When As substituting for Se (site 2 of 2) in Ti3S4Se2 (P3m1) (1 in 8) is calculated with SG4 (remark: doubtful: it includes the strain energy of another functional's geometry), the ΔE_sub is 1.5 eV.
When a substitutional sodium impurity at the palladium site (NaPd) in PdCoO₂ delafossite (1 out of 7) is calculated with HSE06, the DOS within ~0.4 eV of E_F is 0.044 states/eV per atom.
When a substitutional titanium impurity at the vanadium site (Ti(V)) (6-fold site) in V₃Mo₃B₄ (#5) (1 out of 9) is calculated with rMS-RPBEl, the DOS within ~0.4 eV of E_F is 0.409 states/eV per atom.
We ran r2SCAN on Ta₄V₂MnCo₅ (#38) and found that its formation energy is -0.2 eV per atom.
We ran HSE06 on the (100) face of RbKSc₂As₂O (#107) (4.3 Å slab) and found that its theoretical lowest direct band-gap energy E_dir is 1.254 eV.
When V2MnRu3 (P4/mmm) is calculated with PBEsol (remark: not the ground state), the atomic volume is 13 Å³ per atom.
We ran r2SCAN on CaZrNi₂Sb₂ (#160) (remark: doubtful: the gap is so narrow that the bands may be inverted) and found that its average electron effective mass is 0.49 m₀.
We ran PBEsol on a substitutional iron impurity at the indium site (FeIn) in delafossite silver indium oxide (#166) (25% Fe-doped) and found that its total magnetic moment per cell is 5 μ_B and its maximum spin magnetic moment on a single atom is 3.976 μ_B.
When ZrNiCuAl (F-43m) is calculated with PET-OMat-S (machine-learned potential), the atomic volume is 15 Å³ per atom.
We ran HSE06 on the (112̄0) face of Zr₄ZnInC₂ (#187) (5.0 Å slab) and found that its DOS within ~0.2 eV of E_F is 0.547 states/eV per atom.
We ran LAK on a substitutional gold impurity at the tungsten site (AuW) in tetragonal tungsten trioxide (#129) (1 out of 8) (remark: doubtful: it includes the strain energy of another functional's geometry) and found that its ΔE_sub is 13.6 eV.
When Cs₅AuBr₄ (#139) is calculated with PBEsol, the atomic volume is 46 Å³ per atom.
When the (101) face of BaPbCl₄ (#123) (16.3 Å slab) is calculated with HSE06, the valence band maximum below the vacuum level is 7.7 eV.
We ran HSE06 on the (110) face of YPdGe₂ (#11) (8.6 Å slab) and found that its DOS within ~0.2 eV of E_F is 0.326 states/eV per atom.
We ran PBEsol+DMFT on BaMnRhAsP (#20) and found that its largest long-lived d-shell local moment in the paramagnetic state is 0.942 μ_B, its instantaneous d-shell moment (maximum over sites) is 2.229 μ_B and its m*/m_band is 1.772.
When a substitutional titanium impurity at the vanadium site (Ti(V)) in V₂Ru₃ (#139) (1 out of 10) is calculated with PET-OMat-S (machine-learned potential), the ΔE_sub is -0.7 eV.
We ran PBEsol on the (100) surface of TiTaSb (I4/mmm) (6.0 Å film) and found that its electron work function is 4.3 eV.
We ran r2SCAN on YSc₂N₃ (#164) and found that its DOS within ~0.4 eV of E_F is 0.016 states/eV per atom.
We ran r2SCAN on the (100) face of RbTl₂F₇ (#65) (6.9 Å slab) and found that its theoretical band-gap energy is 2.9 eV.
We ran vdW-DF3-opt1 on a substitutional zinc impurity at the magnesium site (ZnMg) in Ba₃MgO (#221) (1 out of 8) and found that its DOS within ~0.4 eV of E_F is 0.948 states/eV per atom.
We ran LDA on BaCu₂HfSe₄ (#23) (remark: doubtful: it includes the strain energy of another functional's geometry) and found that its formation energy is -0.9 eV per atom.
When AuAlSeS (#8) is calculated with LDA (remark: doubtful), the average electron effective mass is 0.29 m₀.
We ran PBEsol on a substitutional cadmium impurity at the silver site (CdAg) in BaAgSb (#194) (1 out of 8) and found that its theoretical HOMO-LUMO energy gap ΔE_HL is 0.000 eV.
When the (112̄0) face of BaZrPd₂Sb₂ (#164) (4.6 Å slab) is calculated with r2SCAN, the EA is 3.6 eV.
We ran PBEsol+U on Ca₂Ti₂S₃O₃ (#42) (remark: doubtful: it includes the strain energy of another functional's geometry) and found that its enthalpy of mixing ΔH_mix from the I4/mcm end members CaTiO₃ and CaTiS₃ is 53.31 meV atom⁻¹.
When Y₃AlSe₂ (#71) is calculated with PBEsol, the Θ_D (elastic) is 326.1 K.
We ran r2SCAN on FeCoRh₂As₄ (#9) and found that its atomic volume is 14 Å³ per atom.
We ran PBEsol on YScC₃N₆ (#8) and found that its Hill shear modulus is 49.44 GPa, its Young's modulus (Voigt–Reuss–Hill average) is 129.8 GPa, its maximum phonon frequency at Γ (simulation cell) is 2124 cm-1, its enthalpy of mixing ΔH_mix from the C2/m end members Y₂C₃N₆ and Sc₂C₃N₆ is 10.48 meV atom⁻¹, its isotropic Poisson ratio (VRH) is 0.312 and its polycrystalline longitudinal sound velocity is 7.406 km/s.
We ran HSE06 on a neutral vacant calcium site (VCa) in CaCuZnAl (#160) (32 atoms per supercell, pure elements as reference) (remark: doubtful: it includes the strain energy of another functional's geometry) and found that its formation enthalpy is 2.3 eV.
We ran HSE06 on a substitutional aluminum impurity at the nickel site (AlNi) in β1-trinickel silicide (1 out of 24) and found that its ΔE_sub is -0.8 eV.
We ran AM05 on Mn₂V₂Cr₃Ru (#47) (remark: doubtful: it includes the strain energy of another functional's geometry) and found that its formation energy is -0.1 eV per atom.
We ran r2SCAN on the (112̄0) face of Mg₄Pt₂InAl (#187) (11.2 Å slab) and found that its average nearest-neighbor distance is 2.657 Å, its slab thickness d between the centres of the outermost atoms is 9.897 Å and its minimum interatomic distance is 2.425 Å.